DFT results

formula, space group, theory, result
ordered Ba0.5Sr0.5PdZn, P-3m1, PET-OMAD-S (machine-learned potential), Voigt–Reuss–Hill shear modulus 19.91 GPa; Hill Young's modulus E_H 52.91 GPa; elastic stiffness constant C11 92.68 GPa; elastic stiffness constant C12 58.23 GPa; elastic stiffness constant C13 31.56 GPa; elastic stiffness constant C33 59.91 GPa
Pd7Cu, Fm-3m, EAM (force field), Voigt–Reuss–Hill shear modulus 50.75 GPa; Hill Young's modulus E_H 139.7 GPa; elastic stiffness constant C11 226.4 GPa; elastic stiffness constant C12 169.5 GPa; elastic stiffness constant C44 74.75 GPa; Poisson's ratio (Voigt–Reuss–Hill average) 0.376
Ge3P4, P-43m, r²SCAN, Voigt–Reuss–Hill shear modulus 48.20 GPa; Hill Young's modulus E_H 115.1 GPa; elastic stiffness constant C11 109.9 GPa; elastic stiffness constant C12 39.10 GPa; elastic stiffness constant C44 59.28 GPa
Zr6CuSn, Pm-3, PET-OMat-S (machine-learned potential), Voigt–Reuss–Hill shear modulus 48.23 GPa; Hill Young's modulus E_H 124.6 GPa; elastic stiffness constant C11 207.5 GPa; elastic stiffness constant C12 45.91 GPa; elastic stiffness constant C44 33.69 GPa; Poisson's ratio (Voigt–Reuss–Hill average) 0.292
NbZnPt2, P4/mmm, PET-OMat-S (machine-learned potential), Voigt–Reuss–Hill shear modulus 44.58 GPa; Hill Young's modulus E_H 125.1 GPa; elastic stiffness constant C11 256.4 GPa; elastic stiffness constant C12 215.8 GPa; elastic stiffness constant C13 160.7 GPa; elastic stiffness constant C33 345.1 GPa
LiCd2GaTe4, I-42m, SevenNet-0 (machine-learned potential), Voigt–Reuss–Hill shear modulus 10.24 GPa; Hill Young's modulus E_H 27.35 GPa; elastic stiffness constant C11 36.18 GPa; elastic stiffness constant C12 22.39 GPa; elastic stiffness constant C13 24.01 GPa; elastic stiffness constant C33 37.33 GPa
HfAuAl, F-43m, PET-OMAD-S (machine-learned potential), Voigt–Reuss–Hill shear modulus 63.92 GPa; Hill Young's modulus E_H 165.8 GPa; elastic stiffness constant C11 206.7 GPa; elastic stiffness constant C12 100.7 GPa; elastic stiffness constant C44 72.43 GPa; Poisson's ratio (Voigt–Reuss–Hill average) 0.297
ordered BaAgBiSe0.5S2.5, Pm, MACE-MPA-0+D3(BJ) (machine-learned potential), Voigt–Reuss–Hill shear modulus 20.54 GPa; Hill Young's modulus E_H 53.57 GPa; ω_max(Γ) of the simulation cell 262.6 cm^-1; formation energy referenced to the P21/m phases of BaAgBiSe3 and BaAgBiS3 1.647 meV per atom; Poisson's ratio (Voigt–Reuss–Hill average) 0.304; isotropic aggregate V_P 3.467 km/s
Rb6OTe2, P-3m1, SevenNet-l3i5 (machine-learned potential), Voigt–Reuss–Hill shear modulus 6.97 GPa; Hill Young's modulus E_H 18.29 GPa; elastic stiffness constant C11 26.88 GPa; elastic stiffness constant C12 10.19 GPa; elastic stiffness constant C13 11.44 GPa; elastic stiffness constant C33 25.54 GPa
RbVN2, Fd-3m, rev-vdW-DF2, Voigt–Reuss–Hill shear modulus 37.34 GPa; Hill Young's modulus E_H 100.3 GPa; elastic stiffness constant C11 137.6 GPa; elastic stiffness constant C12 91.75 GPa; elastic stiffness constant C44 51.79 GPa; Poisson's ratio (Voigt–Reuss–Hill average) 0.344
TiTaGe2, Pmmm, PET-OMat-S (machine-learned potential), Voigt–Reuss–Hill shear modulus 51.01 GPa; Hill Young's modulus E_H 136.1 GPa; Poisson's ratio (Voigt–Reuss–Hill average) 0.334; isotropic aggregate V_P 4.679 km/s; aggregate shear-wave velocity V_S 2.336 km/s; elastic Debye temperature θ_D 305.8 K
LiIrS2, P-3m1, PET-MAD-S 1.6 (machine-learned potential), Voigt–Reuss–Hill shear modulus 45.60 GPa; Hill Young's modulus E_H 114.7 GPa; elastic stiffness constant C11 179.4 GPa; elastic stiffness constant C12 55.05 GPa; elastic stiffness constant C13 43.22 GPa; elastic stiffness constant C33 100.5 GPa
PdCu2Al, P4/mmm, PET-OMAD-S (machine-learned potential), Voigt–Reuss–Hill shear modulus 59.14 GPa; Hill Young's modulus E_H 157.2 GPa; elastic stiffness constant C11 197.5 GPa; elastic stiffness constant C12 137.2 GPa; elastic stiffness constant C13 126.8 GPa; elastic stiffness constant C33 199.4 GPa
Mg2HfTaN4, P2/m, SevenNet-0 (machine-learned potential), Voigt–Reuss–Hill shear modulus 91.73 GPa; Hill Young's modulus E_H 239.2 GPa; Poisson's ratio (Voigt–Reuss–Hill average) 0.304; isotropic aggregate V_P 6.085 km/s; aggregate shear-wave velocity V_S 3.231 km/s; elastic Debye temperature θ_D 483.9 K
ordered Zn0.5Cd0.5Se0.75Te0.25, Pm, SG4, Voigt–Reuss–Hill shear modulus 17.51 GPa; Hill Young's modulus E_H 47.20 GPa; Poisson's ratio (Voigt–Reuss–Hill average) 0.348; isotropic aggregate V_P 3.651 km/s; aggregate shear-wave velocity V_S 1.764 km/s
ZnCd2C3N6, C2/m, PET-OMat-S (machine-learned potential), Voigt–Reuss–Hill shear modulus 26.08 GPa; Hill Young's modulus E_H 71.35 GPa; ω_max(Γ) of the simulation cell 2033 cm^-1; formation energy referenced to the R-3m phases of CdCN2 and ZnCN2 6.991 meV per atom; Poisson's ratio (Voigt–Reuss–Hill average) 0.368; isotropic aggregate V_P 5.301 km/s